Simulation summary

Task: estimate the DFT-PBE result for CuNi2O3 (Cmcm, orthorhombic).
Answer: mass density 6.642 g/cc, ⟨d_NN⟩ 2.053 Å, unit-cell parameter a 4.131 Å, lattice constant b 13.50 Å and length of lattice vector c 4.104 Å

Task: estimate the DFT-PBEsol result for BAlN2 (P4/mmm, tetragonal).
Answer: mass density 3.909 g/cc, ⟨d_NN⟩ 1.907 Å, unit-cell parameter a 2.707 Å, length of lattice vector c 3.814 Å and ⟨d⟩ from the B site to its 6 NNs 1.912 Å

Task: estimate the DFT-PBEsol result for KSr2AsI2 (P-6m2, hexagonal).
Answer: mass density 4.060 g/cc, ⟨d_NN⟩ 3.281 Å, unit-cell parameter a 4.495 Å, length of lattice vector c 12.70 Å and ⟨d⟩ from the K site to its 6 NNs 3.462 Å

Q: What does rev-vdW-DF2 give for 2H-tungsten(IV) telluride (P6_3/mmc, hexagonal) (remark: doubtful)?
A: The mass density is 9.540 g/cc.
Experiment gives WTe2 (orthorhombic, Pmn21) a density of 9.43 g/cm³ (298 K).